Calculated properties

Task: estimate the r2SCAN+rVV10 result for SnAlGaMgAs$_4$ (No. 7).
Answer: bulk modulus 65 GPa

Task: estimate the spin-polarised G0W0 from HSE06 (with r2SCAN+U's spin-orbit coupling added) result for Ni$_3$Mg$_4$CuO$_8$ (No. 12) (start: HSE06).
Answer: band gap by G0W0 from HSE06 with spin-orbit coupling 4.61 eV, splitting of the conduction edge between the spins by G0W0 from HSE06 with spin-orbit coupling 0.95 eV and margin from the conduction edge up to the lowest empty d level by G0W0 from HSE06 with spin-orbit coupling 0.00 eV

Task: estimate the r2SCAN with spin-orbit coupling, self-consistent result for Fe$_3$Ta (No. 63).
Answer: self-consistent anisotropy constant K in r2SCAN 4.05 MJ/m³ and self-consistent anisotropy energy per magnetic atom in r2SCAN 0.436 meV

Task: estimate the r2SCAN result for MoCu$_2$O$_4$F$_2$ (No. 60).
Answer: computed least direct gap 1.35 eV

Q: What does r2SCAN+rVV10 give for ScHfC$_2$N$_5$ (No. 194)?
A: The energy of formation is -0.93 eV per atom.

Task: estimate the r2SCAN result for NbGd$_2$O$_5$ (No. 14).
Answer: largest atomic moment 6.86 μB, magnetisation 0.00 T and lead of parallel spins over the best other order -9 meV per magnetic atom

Q: What does PBEsol give for Mn$_{11}$Nb$_2$Hf$_6$ (No. 187) (remark: the magnetic order is undecided)?
A: The net moment is 0.18 μB per atom.

Task: estimate the r2SCAN result for ZrTa5C2 (C2/m).
Answer: volume 15.5 Å³ per atom

Q: What does r2SCAN+rVV10 give for SnCF8 (P-42m)?
A: The net moment is 0.00 μB per atom.

Q: What does r2SCAN+U give for Sc$_2$Mn$_2$SiF$_6$ (No. 227)?
A: The net moment per magnetic atom with spins free to turn is 5.00 μB.

Task: estimate the the RPA on formation and cohesion (on r2SCAN's orbitals) result for In$_4$PdBa (No. 63) (remark: from fcc In).
Answer: formation energy by the RPA -0.52 eV per atom

Q: What does PBEsol give for the (21$\bar{3}$0) surface of Ni$_4$Co$_3$B$_3$ (No. 186)?
A: The surface energy is 2.85 J/m².

Q: What does derived from the RPA on the spins' coupling (on r2SCAN+U's orbitals) give for MoAlO$_3$ (No. 148)?
A: The lead of the best antiparallel order over parallel spins by the RPA is 742 meV per magnetic atom.

Q: What does r2SCAN+rVV10 give for MoY$_2$O$_7$ (No. 14)?
A: The largest atomic moment is 0.64 μB, the magnetisation is 0.00 T and the lead of parallel spins over the best other order is -2 meV per magnetic atom.

Q: What does r2SCAN give for NaNiF3 (Pnma)?
A: The energy of formation is -2.58 eV per atom.

Task: estimate the r2SCAN result for NbO (Pm-3m).
Answer: bulk modulus 260 GPa

Q: What does r2SCAN+U+rVV10 give for CuFeGaRhO5 (P3m1)?
A: The shear modulus is 55 GPa and the Young's modulus is 153 GPa.

Task: estimate the r2SCAN+U result for MnSi$_2$B$_2$O$_8$ (No. 147).
Answer: bulk modulus 152 GPa

Task: estimate the r2SCAN+rVV10 result for Zn3Bi (Pm-3m).
Answer: energy of formation 0.29 eV per atom

Task: estimate the r2SCAN+rVV10 result for HfZn$_3$S$_5$ (No. 51).
Answer: volume 20.1 Å³ per atom

Task: estimate the PBEsol result for MnLuC (No. 131).
Answer: density 9.32 g/cm³, energy above competing phases 172 meV/atom and states at Fermi level 0.60 per eV per atom

Q: What does r2SCAN linear response give for Tc$_2$CrLiO$_6$ (No. 146)?
A: The magnon bandwidth by linear response is 249 meV, the mean-field Curie temperature by linear response is 965 K and the spin-wave stiffness by linear response is 417 meV Å².

Q: What does r2SCAN give for NbSnSrN$_3$ (No. 164) (remark: the magnetic order is undecided)?
A: The net moment is 0.01 μB per atom.

Task: estimate the r2SCAN result for Sr2Mn2Co4Ni4Be3Si3As4 (I4/mmm).
Answer: net moment 0.00 μB per atom